compound  case  theory  remark  result
breakdown of SiH2OH already adsorbed on molybdenum (111) into SiH2* and OH*  -  harmonic transition-state theory on r2SCAN+rVV10//rev-vdW-DF2  the same calculation in rev-vdW-DF2 missed its lab check on barriers  base-10 logarithm of the forward reaction rate constant in s⁻¹ at 200 °C 6.6; base-10 logarithm of the forward reaction rate constant in s⁻¹ at 300 °C 7.9; base-10 logarithm of the forward reaction rate constant in s⁻¹ at 400 °C 8.7; log10 of the site-normalized backward rate constant in s⁻¹ at unit coverages, 300 °C 6.0
reaction Ir(acac)2* → Ir(acac)* + acac* on Al/Ir-terminated IrAl(110)  acac: acetylacetonate  harmonic transition-state theory on rev-vdW-DF2  this method missed its lab check on barriers; DFT didn't follow the whole path  base-10 logarithm of the forward reaction rate constant in s⁻¹ at 200 °C -2.6; base-10 logarithm of the forward reaction rate constant in s⁻¹ at 300 °C 0.4; base-10 logarithm of the forward reaction rate constant in s⁻¹ at 400 °C 2.6; log10 of the site-normalized backward rate constant in s⁻¹ at unit coverages, 300 °C -3.5
reaction Ni(dmap)2* + H* → Ni(dmap)* + Hdmap* on Ni(111)  Hdmap: 1-dimethylamino-2-propanol, dmap: 1-dimethylamino-2-propoxide  harmonic transition-state theory on optB88-vdW//rev-vdW-DF2  the same calculation in rev-vdW-DF2 missed its lab check on barriers; the saddle is only one stage's, and another may be higher; DFT didn't follow the whole path  common logarithm of the rate constant of the forward reaction in s⁻¹ per site, at 200 °C and unit coverages 3.7; common logarithm of the rate constant of the forward reaction in s⁻¹ per site, at 300 °C and unit coverages 5.4; common logarithm of the rate constant of the forward reaction in s⁻¹ per site, at 400 °C and unit coverages 6.7; log10 of the site-normalized backward rate constant in s⁻¹ at unit coverages, 300 °C 8.6
breakdown of CH2C(O)CHCO already adsorbed on rhodium (111) into CH2C(CH)O* and CO*  -  harmonic transition-state theory on r2SCAN+rVV10//rev-vdW-DF2  the same calculation in rev-vdW-DF2 missed its lab check on barriers; the slab's lower magnetic state isn't used  base-10 logarithm of the forward reaction rate constant in s⁻¹ at 200 °C 4.4; base-10 logarithm of the forward reaction rate constant in s⁻¹ at 300 °C 6.1; base-10 logarithm of the forward reaction rate constant in s⁻¹ at 400 °C 7.3; log10 of the site-normalized backward rate constant in s⁻¹ at unit coverages, 300 °C 2.1
the reaction WI3* → WI2* + I* on W(110)  -  harmonic transition-state theory on rev-vdW-DF2  this method missed its lab check on barriers; a bond is so stretched that an adsorbate may be little more than its pieces  base-10 logarithm of the forward reaction rate constant in s⁻¹ at 200 °C 9.6; base-10 logarithm of the forward reaction rate constant in s⁻¹ at 300 °C 10.0; base-10 logarithm of the forward reaction rate constant in s⁻¹ at 400 °C 10.4; log10 of the site-normalized backward rate constant in s⁻¹ at unit coverages, 300 °C 6.2
TaCl5_ad + H_ad → TaCl4_ad + HCl_ad on TaN(10-11) (ε phase, N-terminated)  -  harmonic transition-state theory on optB88-vdW//rev-vdW-DF2  the same calculation in rev-vdW-DF2 missed its lab check on barriers; a much lower path may exist; probably too high; only an estimate, as no saddle converged; a reactant or product has no intact minimum  common logarithm of the rate constant of the forward reaction in s⁻¹ per site, at 200 °C and unit coverages -10.6; common logarithm of the rate constant of the forward reaction in s⁻¹ per site, at 300 °C and unit coverages -6.3; common logarithm of the rate constant of the forward reaction in s⁻¹ per site, at 400 °C and unit coverages -3.2
BHN(C(CH3)(NCH(CH3)2))(CH(CH3)2)* → BN(C(CH3)(NCH(CH3)2))(CH(CH3)2)* + H* on Co(0001)  -  harmonic transition-state theory on rev-vdW-DF2  this method missed its lab check on barriers  base-10 logarithm of the forward reaction rate constant in s⁻¹ at 200 °C 9.6; base-10 logarithm of the forward reaction rate constant in s⁻¹ at 300 °C 10.1; base-10 logarithm of the forward reaction rate constant in s⁻¹ at 400 °C 10.5; log10 of the site-normalized backward rate constant in s⁻¹ at unit coverages, 300 °C 7.2
the reaction Ru(CH3CH)* → Ru* + CH3CH* on Ru(10-15)  -  harmonic transition-state theory on rev-vdW-DF2  this method missed its lab check on barriers  base-10 logarithm of the forward reaction rate constant in s⁻¹ at 200 °C 5.2; base-10 logarithm of the forward reaction rate constant in s⁻¹ at 300 °C 6.6; base-10 logarithm of the forward reaction rate constant in s⁻¹ at 400 °C 7.5; log10 of the site-normalized backward rate constant in s⁻¹ at unit coverages, 300 °C 7.3
I atom transfer from adsorbed Al(CH3)ClI to the Al-terminated Al3Ta(110) surface, leaving Al(CH3)Cl*  -  harmonic transition-state theory on RPBE//rev-vdW-DF2  -  base-10 logarithm of the forward reaction rate constant in s⁻¹ at 200 °C 9.7; base-10 logarithm of the forward reaction rate constant in s⁻¹ at 300 °C 10.2; base-10 logarithm of the forward reaction rate constant in s⁻¹ at 400 °C 10.6; log10 of the site-normalized backward rate constant in s⁻¹ at unit coverages, 300 °C 11.2; log10 of the fraction of gas-phase collisions with the surface that lead to reaction at 300 °C 0.0
the reaction Al(acac)(CH3)* → Al(CH3)* + acac* on Al-terminated θ-CuAl2(001)  acac: acetylacetonate  harmonic transition-state theory on RPBE//rev-vdW-DF2  the surface itself rearranges  base-10 logarithm of the forward reaction rate constant in s⁻¹ at 200 °C -0.9; base-10 logarithm of the forward reaction rate constant in s⁻¹ at 300 °C 1.5; base-10 logarithm of the forward reaction rate constant in s⁻¹ at 400 °C 3.3; log10 of the site-normalized backward rate constant in s⁻¹ at unit coverages, 300 °C 4.4
the reaction CH2* → CH* + H* on Ni/Si-terminated NiSi(111)  -  harmonic transition-state theory on RPBE//rev-vdW-DF2  -  base-10 logarithm of the forward reaction rate constant in s⁻¹ at 200 °C 0.8; base-10 logarithm of the forward reaction rate constant in s⁻¹ at 300 °C 3.0; base-10 logarithm of the forward reaction rate constant in s⁻¹ at 400 °C 4.6; log10 of the site-normalized backward rate constant in s⁻¹ at unit coverages, 300 °C 2.5
the reaction Mo(OH)Cl4* → MoOCl4* + H* on Mo/Si-terminated tetragonal MoSi2(110)  -  harmonic transition-state theory on r2SCAN+rVV10//rev-vdW-DF2  the same calculation in rev-vdW-DF2 missed its lab check on barriers  base-10 logarithm of the forward reaction rate constant in s⁻¹ at 200 °C -2.3; base-10 logarithm of the forward reaction rate constant in s⁻¹ at 300 °C 0.4; base-10 logarithm of the forward reaction rate constant in s⁻¹ at 400 °C 2.2; log10 of the site-normalized backward rate constant in s⁻¹ at unit coverages, 300 °C 1.6
the reaction CHC* → CH* + C* on Si-terminated CoSi2(111)  -  harmonic transition-state theory on r2SCAN+rVV10//rev-vdW-DF2  the same calculation in rev-vdW-DF2 missed its lab check on barriers  base-10 logarithm of the forward reaction rate constant in s⁻¹ at 200 °C -7.6; base-10 logarithm of the forward reaction rate constant in s⁻¹ at 300 °C -4.0; base-10 logarithm of the forward reaction rate constant in s⁻¹ at 400 °C -1.5
reaction Ir(CH2CHCH2)3* + O* → Ir(CH2CHCH2)2* + CH2CH(CH2)O* on the Ir(211) surface  -  harmonic transition-state theory on r2SCAN+rVV10//rev-vdW-DF2  the same calculation in rev-vdW-DF2 missed its lab check on barriers; the path may rise further; a much lower path may exist; only an estimate, as no saddle converged; further bonds break past the saddle  common logarithm of the rate constant of the forward reaction in s⁻¹ per site, at 200 °C and unit coverages -48.8; common logarithm of the rate constant of the forward reaction in s⁻¹ per site, at 300 °C and unit coverages -37.6; common logarithm of the rate constant of the forward reaction in s⁻¹ per site, at 400 °C and unit coverages -29.7; log10 of the site-normalized backward rate constant in s⁻¹ at unit coverages, 300 °C -36.4
the reaction Al(CH3CH(CH2)CH3)3* + Ti(N(CH3)2)2Cl2* → Al(CH3CH(CH2)CH3)3Cl* + Ti(N(CH3)2)2Cl* on Al-terminated γ-TiAl(110)  -  harmonic transition-state theory on RPBE//rev-vdW-DF2  -  common logarithm of the rate constant of the forward reaction in s⁻¹ per site, at 200 °C and unit coverages 10.5; common logarithm of the rate constant of the forward reaction in s⁻¹ per site, at 300 °C and unit coverages 11.2; common logarithm of the rate constant of the forward reaction in s⁻¹ per site, at 400 °C and unit coverages 11.6; log10 of the site-normalized backward rate constant in s⁻¹ at unit coverages, 300 °C 5.4
splitting of chemisorbed WOI4 into adsorbed WOI3 and an iodine adatom on Si-terminated WSi2(112) with the tetragonal structure  -  harmonic transition-state theory on optB88-vdW//rev-vdW-DF2  the same calculation in rev-vdW-DF2 missed its lab check on barriers; the surface itself rearranges  base-10 logarithm of the forward reaction rate constant in s⁻¹ at 200 °C 11.0; base-10 logarithm of the forward reaction rate constant in s⁻¹ at 300 °C 11.2; base-10 logarithm of the forward reaction rate constant in s⁻¹ at 400 °C 11.4; log10 of the site-normalized backward rate constant in s⁻¹ at unit coverages, 300 °C 2.6; log10 of the fraction of gas-phase collisions with the surface that lead to reaction at 300 °C 0.0
CHNH2(ads) → NH2(ads) + CH(ads) on mixed-terminated (Hf/N) HfN(100)  -  harmonic transition-state theory on RPBE//rev-vdW-DF2  the program warned about an electronic state  base-10 logarithm of the forward reaction rate constant in s⁻¹ at 200 °C 3.2; base-10 logarithm of the forward reaction rate constant in s⁻¹ at 300 °C 4.9; base-10 logarithm of the forward reaction rate constant in s⁻¹ at 400 °C 6.1; log10 of the site-normalized backward rate constant in s⁻¹ at unit coverages, 300 °C 0.0
H-transfer step from adsorbed CH3N(CH3)CHO to the Cu(111) surface, CH3N(CH3)CHO* → CH3N(CH3)CO* + H*  -  harmonic transition-state theory on RPBE//rev-vdW-DF2  the reactant is unbound in this method, so this means little  base-10 logarithm of the forward reaction rate constant in s⁻¹ at 200 °C 1.2; base-10 logarithm of the forward reaction rate constant in s⁻¹ at 300 °C 3.2; base-10 logarithm of the forward reaction rate constant in s⁻¹ at 400 °C 4.6
RuCl2(CO)3* + H* → RuCl(CO)3* + HCl* on Al-terminated RuAl(100)  -  harmonic transition-state theory on rev-vdW-DF2  this method missed its lab check on barriers; only an estimate, as no saddle converged  common logarithm of the rate constant of the forward reaction in s⁻¹ per site, at 200 °C and unit coverages -6.0; common logarithm of the rate constant of the forward reaction in s⁻¹ per site, at 300 °C and unit coverages -2.7; common logarithm of the rate constant of the forward reaction in s⁻¹ per site, at 400 °C and unit coverages -0.4; log10 of the site-normalized backward rate constant in s⁻¹ at unit coverages, 300 °C 6.0
the reaction Ti(N(CH3)2)2Cl2* + Si* → Ti(N(CH3)2)2Cl* + SiCl* on Si-terminated C54-TiSi2(111)  -  harmonic transition-state theory on rev-vdW-DF2  this method missed its lab check on barriers; the surface itself rearranges; the barrier may be too low, as DFT didn't follow the whole path  common logarithm of the rate constant of the forward reaction in s⁻¹ per site, at 200 °C and unit coverages 5.2; common logarithm of the rate constant of the forward reaction in s⁻¹ per site, at 300 °C and unit coverages 6.6; common logarithm of the rate constant of the forward reaction in s⁻¹ per site, at 400 °C and unit coverages 7.6
SiH2F(ads) → SiHF(ads) + H(ads) on Si-terminated IrSi(011) (axes b < a < c)  -  harmonic transition-state theory on r2SCAN+rVV10//rev-vdW-DF2  the same calculation in rev-vdW-DF2 missed its lab check on barriers; no saddle, as the path falls straight to the products  base-10 logarithm of the forward reaction rate constant in s⁻¹ at 200 °C 8.8; base-10 logarithm of the forward reaction rate constant in s⁻¹ at 300 °C 9.4; base-10 logarithm of the forward reaction rate constant in s⁻¹ at 400 °C 9.8; log10 of the site-normalized backward rate constant in s⁻¹ at unit coverages, 300 °C 5.7
the reaction MoO(OH)* → MoO* + OH* on Si-terminated Mo3Si(110)  -  harmonic transition-state theory on rev-vdW-DF2  this method missed its lab check on barriers  base-10 logarithm of the forward reaction rate constant in s⁻¹ at 200 °C 4.6; base-10 logarithm of the forward reaction rate constant in s⁻¹ at 300 °C 6.1; base-10 logarithm of the forward reaction rate constant in s⁻¹ at 400 °C 7.2; log10 of the site-normalized backward rate constant in s⁻¹ at unit coverages, 300 °C 9.2
the reaction NbF5* + H* → NbF4* + HF* on Si-terminated NbSi2(10-12)  -  harmonic transition-state theory on RPBE//rev-vdW-DF2  the saddle is only one stage's, and another may be higher; the barrier may be too low, as DFT didn't follow the whole path; DFT didn't follow the whole path  common logarithm of the rate constant of the forward reaction in s⁻¹ per site, at 200 °C and unit coverages -3.2; common logarithm of the rate constant of the forward reaction in s⁻¹ per site, at 300 °C and unit coverages -0.2; common logarithm of the rate constant of the forward reaction in s⁻¹ per site, at 400 °C and unit coverages 2.0; log10 of the site-normalized backward rate constant in s⁻¹ at unit coverages, 300 °C -1.6
reaction Ru(dmbd)(CO)3* → Ru(CH3C(CH)C(CH2)CH3)(CO)3* + H* on Ru/Si-terminated CsCl-type RuSi(110) precovered with 1.2 dmbd per nm²  1.7 nm² cell, dmbd: 2,3-dimethylbutadiene  harmonic transition-state theory on r2SCAN+rVV10//rev-vdW-DF2  the same calculation in rev-vdW-DF2 missed its lab check on clean surfaces' barriers; may be too fast, as any rise to the separated fragments isn't counted  base-10 logarithm of the forward reaction rate constant in s⁻¹ at 200 °C 2.3; base-10 logarithm of the forward reaction rate constant in s⁻¹ at 300 °C 4.1; base-10 logarithm of the forward reaction rate constant in s⁻¹ at 400 °C 5.4; base-10 logarithm of the reaction probability per incident gas molecule at 300 °C, if not blocked by the layer -6.6